DFT results

fluorite-type RaF2 by r²SCAN → bulk modulus 55 GPa
CaCuO2 [P4/mmm], gap: HSE06, wavelength: 223, period: 100, width: 30, height: 150 by r2SCAN with the gap of HSE06, with independent particles → film's refractive index n at 223 nm 1.82, film's extinction coefficient k at 223 nm 0.66
CuIn2PSe2 [I-4m2] by r²SCAN → density 5.34 g/cm³, energy above competing phases 8 meV/atom, cohesive energy 3.35 eV/atom
PbZrO3 [R-3], (0001) face by r2SCAN+rVV10 → ionization potential 4.90 eV